## Mo2SiGe3 in Pm
PET-OMat-S (machine-learned potential) results
lowest optical phonon frequency at Γ (imaginary shown as negative): 103.2 1/cm

## KZnLaH₆ in P3m1, No. 156
PBEsol results
lowest optical phonon frequency at Γ (imaginary shown as negative): 116.8 1/cm

## Sr2HfZrO6 in C2/m
PBEsol results
computed bandgap energy: 3.75 eV

## diamond cubic Si in Fd-3m
PBEsol results
remark: without LO-TO splitting
highest phonon wavenumber at q = 0 (without LO–TO splitting): 509 1/cm
measured: highest zone-centre phonon 520 cm⁻¹ (Raman scattering)